T-phase (P42/nmc) HfO2 (001) film with 6 layers of metal ions and vacuum on both sides, indexed on a 3.6 × 3.6 × 5.2 Å cell, with 1 × (O replaced by 2 Cl) on each face per 25 Å² cell; r2SCAN on r2SCAN+rVV10 geometries (remark: not checked against measurements; the film left that phase as it relaxed, and what it became depends on the search); surface excess energy per unit area, averaged over the top and bottom surfaces and referenced to the crystal and free HCl and H2O at 0 K 0.757 J m⁻²; energy with respect to the bulk monoclinic (P21/c) phase and isolated HCl and H2O molecules at 0 K 347.7 meV per cation; reaction energy ΔEr of the pristine film with HCl, releasing H2O, per O replaced by 2 Cl (negative if favourable) -1.156 eV; abs(E_vac(top face) − E_vac(bottom face)) 1.11 eV
T-phase (P42/nmc) Hf0.5Zr0.5O2 (110) film with 6 layers of metal ions and vacuum on both sides, indexed on a 3.6 × 3.6 × 5.2 Å cell, Hf and Zr in alternate planes, with 1 × (3 O replaced by 2 N) on each face per 26 Å² cell; one-shot HSE06 on r2SCAN+rVV10 orbitals and geometries (remark: not checked against measurements; the film left that phase as it relaxed, and what it became depends on the search); surface excess energy per unit area, averaged over the top and bottom surfaces and referenced to the crystal and free NH3 and H2O at 0 K 4.098 J m⁻²; energy with respect to the bulk monoclinic (P21/c) phase and isolated NH3 and H2O molecules at 0 K 1243.9 meV per cation; formation energy from the clean slab per 2 N substituted for 3 O (NH3 consumed, H2O released, negative if exothermic) 3.741 eV
a free-standing (111) film of 5 cation layers cut from polar orthorhombic (Pca21) ZrO2, polar axis c, with 5 H2O taken up on each face per 46 Å² cell; PBEsol on r2SCAN+rVV10 geometries (remark: not checked against measurements; includes the effect of the field from its faces' net charge); slab energy in excess of the bulk crystal and free H2O at 0 K, divided by the total area of both surfaces -0.547 J m⁻²; energy with respect to the bulk monoclinic (P21/c) phase and isolated H2O at 0 K -103.9 meV per cation